Calculated properties

## CsRbNiF5 in No. 44
HSE06 results
formation energy: -2.5 eV/atom

## MoMnFeGa in No. 216
WC results
formation energy: -0.1 eV/atom

## Ca2RuSbO6 in No. 12
MS-PBEl results
remark: doubtful: it includes the strain energy of another functional's geometry
formation energy: -1.9 eV/atom

## ordered Sc4GeNSe1.5S0.5 in No. 12
BEEF-vdW results
formation energy: -1.4 eV/atom

## TaGe2 in Pnma
PBEsol results
formation energy: -0.2 eV/atom

## LiIn7 in No. 225
AM05 results
remark: doubtful: it includes the strain energy of another functional's geometry
formation energy: -0.1 eV/atom

## Ag3Zn in No. 225
RPA@r²SCAN results
remark: doubtful: it includes the strain energy of another functional's geometry
formation energy: 0.0 eV/atom

## Fe2Co2In in No. 166
HSE06 results
remark: doubtful: it includes the strain energy of another functional's geometry
formation energy: -0.1 eV/atom

## ordered Cd0.8Hg0.2S0.6Te0.4 in No. 8
SCAN+rVV10 results
remark: doubtful: it includes the strain energy of another functional's geometry
formation energy: -0.5 eV/atom

## Nb2MoSe4Te2 in P3m1
PET-OMat-S (machine-learned potential) results
remark: doubtful: it includes the strain energy of another functional's geometry
formation energy: -0.7 eV/atom

## Ir3Au5 in No. 123
PBEsol results
formation energy: 0.4 eV/atom

## Ba2CdBi2 in No. 36
PBEsol results
formation energy: -0.8 eV/atom